Simulation summary

Calculations on the Nb_Si⁰ defect (site 1 of 3) in NbSi3C4 (space group R3m, no. 160) (32 atoms per supercell, pure elements as reference) with rev-vdW-DF2 (remark: doubtful: it includes the strain energy of another functional's geometry) yield a defect formation energy of 1.75 eV.

Calculations on the V_W⁰ defect (site 2 of 3) in W3MoSSe7 (space group P3m1, no. 156) (36 atoms per supercell, pure elements as reference) with DFT-PBEsol (remark: doubtful: it includes the strain energy of another functional's geometry) yield a defect formation energy of 4.79 eV.

With DFT-PBE, we obtain for a neutral C interstitial in Ta (space group Im-3m) (32-atom cell, from the pure elements) (remark: doubtful: it includes the strain energy of another functional's geometry) a defect formation energy of -0.58 eV.

Calculations on the In_i⁰ defect in InGaS2 (space group P-3m1, no. 164) (+0.75% biaxial (0001) strain, 32-atom supercell, elemental reference states) with r2SCAN+D3(BJ) (remark: doubtful: it includes the strain energy of another functional's geometry) yield a defect formation energy of 1.96 eV.

With SevenNet-l3i5 (machine-learned potential), we obtain for the V_Te⁰ defect in Sn3SeTe2 (space group P-3m1, no. 164) (24 atoms per supercell, pure elements as reference) a defect formation energy of 1.64 eV.

With DFT-PBEsol, we obtain for the V_Cr⁰ defect in α-chromium sesquioxide (40-atom supercell, O-rich conditions) a defect formation energy of -1.47 eV.

Calculations on the Rh_Ir⁰ defect (site 2 of 2) in RhIr3O8 (space group Cmmm, no. 65) (24 atoms per supercell, pure elements as reference) with RPBE (remark: doubtful: it includes the strain energy of another functional's geometry) yield a defect formation energy of -0.23 eV.

Calculations on the Te_In⁰ defect in Ba2YInTe5 (space group P2_1, no. 4) (36 atoms per supercell, pure elements as reference) with DFT (r2SCAN) yield a defect formation energy of 2.48 eV.

With DFT-PBE, we obtain for the V_Mo⁰ defect in a sheet of MoTe4Br (36 atoms per supercell, pure elements as reference) (remark: doubtful: it includes the strain energy of another functional's geometry) a defect formation energy of 2.14 eV.

With MACE-MPA-0 (machine-learned potential), we obtain for the V_Al⁰ defect (10-fold site) in AlCu (space group P2_1/m, no. 11) (32-atom supercell, Cu-rich conditions) a defect formation energy of 0.56 eV.

With optB88-vdW, we obtain for the In_Sc⁰ defect in ScInYGaN4 (space group P2/m, no. 10) (32 atoms per supercell, pure elements as reference) (remark: doubtful: it includes the strain energy of another functional's geometry) a defect formation energy of 4.82 eV.

With optB88-vdW, we obtain for a neutral Ta vacancy (site 1 of 3) in Ta3Al5 (space group P4/mmm) (32-atom cell, Ta-rich) (remark: doubtful: it includes the strain energy of another functional's geometry) a defect formation energy of 1.75 eV.

With PBE+D3, we obtain for the As_P⁰ defect in Al4PAsSb2 (space group R3m, no. 160) (32 atoms per supercell, pure elements as reference) (remark: doubtful: it includes the strain energy of another functional's geometry) a defect formation energy of 0.04 eV.

Calculations on the Ru_Nb⁰ defect in NbRu2Al (space group P4/mmm, no. 123) (32 atoms per supercell, pure elements as reference) with DFT-PBE yield a defect formation energy of 1.35 eV.

With DFT-PBE, we obtain for the V_Pt⁰ defect in L11 PtCu (32-atom supercell, Pt-rich conditions) a defect formation energy of 1.83 eV.

With DFT-PBEsol, we obtain for the Se_Hg⁰ defect in MgHgSe2 (space group P3m1, no. 156) (36 atoms per supercell, pure elements as reference) (remark: doubtful: it includes the strain energy of another functional's geometry) a defect formation energy of 2.06 eV.